First-principles data

compound	case	theory	remark	integrated IR absorption intensity per cell, summed over both in-plane polarisations [km/mol]
α-cristobalite SiO2(101) with a single-silanol density of 4.9 nm⁻²	band of the bend of OH bonded to Hf and O (the higher in wavenumber of 2 such; one mode per cell) at the reacting site after the step O-HfCl3* + H2O2 → O-HfCl2(OOH)* + HCl (earlier: HfCl4 binds at O-H and loses Cl as HCl), 1.6 nm² supercell	DFT (PBEsol)	not checked against measurements; the product may have lower forms; rough, from few k-points	37